{"formula": "Pt6CuAl", "sg": "P4/mmm", "xc": "r2SCAN", "width of the energy range where the principal components of Re ε differ in sign [eV]": 0.00, "absorptive part ε2 of the interband dielectric function averaged from 800 to 2500 nm": 40}
{"formula": "Ca2Ni4Sb3As", "sg": "P-4m2", "xc": "r2SCAN", "width of the energy range where the principal components of Re ε differ in sign [eV]": 0.00, "absorptive part ε2 of the interband dielectric function averaged from 800 to 2500 nm": 33}
{"formula": "Y2RhCu", "sg": "P21/m", "xc": "r2SCAN", "width of the energy range where the principal components of Re ε differ in sign [eV]": 0.00, "absorptive part ε2 of the interband dielectric function averaged from 800 to 2500 nm": 30}
{"formula": "Mg2PdIn5", "sg": "Cmcm", "xc": "r2SCAN", "width of the energy range where the principal components of Re ε differ in sign [eV]": 0.00, "absorptive part ε2 of the interband dielectric function averaged from 800 to 2500 nm": 86}
{"formula": "SrAg6Al2", "sg": "P4/mmm", "xc": "r2SCAN", "width of the energy range where the principal components of Re ε differ in sign [eV]": 0.00, "absorptive part ε2 of the interband dielectric function averaged from 800 to 2500 nm": 47}
{"formula": "Sr4GaAl", "sg": "P4/mmm", "xc": "r2SCAN", "width of the energy range where the principal components of Re ε differ in sign [eV]": 0.00, "absorptive part ε2 of the interband dielectric function averaged from 800 to 2500 nm": 30}
{"formula": "MgPd", "sg": "P4/mmm", "xc": "r2SCAN", "width of the energy range where the principal components of Re ε differ in sign [eV]": 0.00, "absorptive part ε2 of the interband dielectric function averaged from 800 to 2500 nm": 11}
{"formula": "TaNb2C2", "sg": "R-3m", "xc": "r2SCAN", "width of the energy range where the principal components of Re ε differ in sign [eV]": 0.00, "absorptive part ε2 of the interband dielectric function averaged from 800 to 2500 nm": 36}
{"formula": "La2In3Ge3", "sg": "Pmmm", "xc": "r2SCAN", "width of the energy range where the principal components of Re ε differ in sign [eV]": 0.00, "absorptive part ε2 of the interband dielectric function averaged from 800 to 2500 nm": 47}
{"formula": "Au3Ga2Bi", "sg": "Pmmn", "xc": "r2SCAN", "width of the energy range where the principal components of Re ε differ in sign [eV]": 0.00, "absorptive part ε2 of the interband dielectric function averaged from 800 to 2500 nm": 58}
{"formula": "Y4Pd3Pt", "sg": "Pmm2", "xc": "r2SCAN", "width of the energy range where the principal components of Re ε differ in sign [eV]": 0.00, "absorptive part ε2 of the interband dielectric function averaged from 800 to 2500 nm": 24}
{"formula": "LaNi8P2", "sg": "C2/m", "xc": "r2SCAN", "width of the energy range where the principal components of Re ε differ in sign [eV]": 0.00, "absorptive part ε2 of the interband dielectric function averaged from 800 to 2500 nm": 47}